Calculated properties

LAK on r2SCAN geometries gives an O atom (bonded to 4 Zn; 3.24 Å from the defect) at an O vacancy (charge 0; the missing O was bonded to 4 Zn; nearest metals Zn at 1.6 Å, Zn at 1.7 Å, Zn at 1.7 Å, Zn at 2.0 Å and Zn at 3.1 Å) in gallium zinc oxide (amorphous, 1 Ga per 5 Zn) (remark: such values missed their lab check; a learned potential made the glass) a ¹⁷O quadrupole coupling constant (C_Q) of 2.12 MHz.